Simulation summary

DFT-PBEsol run on AlN2Sc (P3m1, trigonal) finished: volume per atom = 12.3 Å3/atom
EAM (force field) run on CuTi (P-6m2, hexagonal), ε_biax = -0.8% in the (0001) plane (remark: doubtful: it relaxed to a cell whose proportions differ from the given one's by over 8%; without LO-TO splitting) finished: top zone-centre optical mode = 283 cm⁻¹
HSEsol run on CsLiCdF4 (P4/mmm) finished: calculated direct gap E_g,dir = 5.775 eV
DFT (LDA) run on CoFeO4, two-dimensional (2D) nanosheet, in-plane strain: +1%, biaxial (remark: doubtful) finished: magnetic moment per atom = 0.47 μB/atom
DFT-PBEsol run on Li4N4NbSc (P2/m, monoclinic), -3% axial strain in the [100] direction finished: distance from nitrogen to the furthest atom in its first coordination sphere = 2.217 Å, average strain perpendicular to the loading direction = 0.444 %
DFT-r2SCAN run on GaAl2B3Sb6 (P3m1) finished: mass density = 5.228 g/cc, average nearest-neighbor distance ⟨d_NN⟩ = 2.407 Å, cell parameter a = 4.004 Å, cell parameter along the c axis = 20.29 Å
DFT-r2SCAN run on FeNbO6Pb2 (P4/mmm, tetragonal), fixed Ba2FeNbO6 cell finished: magnetic moment per atom = 0.48 μB/atom
TPSS run on HfMoSe4 (P-4m2, tetragonal) finished: calculated bandgap = 0.00 eV
DFT-PBE run on GeBiSbTe4 (P2), -2.4% biaxial strain in the (001) plane finished: elastic strain energy = 5.658 meV/atom, mean biaxial stress (tension positive) = -1.105 GPa
PBE+D3(BJ) run on α-quartz silica finished: bulk modulus B = 44 GPa [measured: bulk modulus 37 GPa (quartz, 298 K)]
DFT-PBEsol run on NPbSbSn (P3m1, trigonal) finished: enthalpy of formation = 0.18 eV/atom
optB88-vdW run on N4OSTi4 (Cm, monoclinic), +3% shear, axes [100] and [010] finished: calculated direct gap E_g,dir = 1.920 eV
PET-OMAD-S (machine-learned potential) run on AlB4InSb6 (Cm, monoclinic) finished: minimum optical phonon frequency ω_min at the Γ point (imaginary modes negative) = 39.66 cm⁻¹
DFT-PBEsol run on GeO8Si2Sn (Cmm2, orthorhombic) finished: hole eff. mass (directional harmonic avg.) = 1.391 m0
DFT (LDA) run on AlB2Ga3N6 (P-6m2, hexagonal) (remark: doubtful: it includes the strain energy of another functional's geometry) finished: enthalpy of formation = -0.04 eV/atom
DFT-PBE run on CoNiRu2Si8 (C2/m, monoclinic), ε_biax = -1% in the (001) plane finished: calculated bandgap = 0.00 eV